First-principles data

Calculations on LiGe2As3 (Cmc2_1) with r2SCAN yield a ρ_calc of 4.50 g/cm^3 and an atomization energy per atom of 3.19 eV atom⁻¹.